With TASK, we obtain for a (001)-oriented surface of tetragonal Sc$_{2}$As (space group P4/nmm) (14.8 Å thin film) a DOS within ~0.2 eV of E$_{F}$ of 0.851 states/eV per atom.